Formula & Case & Theory & Remark & ΔE$_{B}$(Zn 1s, initial state) with respect to the pristine-film Zn average [eV] & Zn 1s binding energy shift in the initial-state approximation, relative to the same atom without the defect [eV] \\
\hline
amorphous InGaZnO4 of low density (5.53 g/cm³) & Zn atom (bonded to 4 O; 3.77 Å from the defect) at an O vacancy (charge +2; the missing O was bonded to 1 Ga and 3 Zn; nearest metals Ga at 2.3 Å, Zn at 2.6 Å, Zn at 3.1 Å, Zn at 3.5 Å and Ga at 3.6 Å) & DFT (r2SCAN) & not checked against measurements; a learned potential made the glass; without the cell's charged background, about 0.2 eV higher per unit of positive charge; with the core hole its sign may differ & -0.39 & -0.16 \\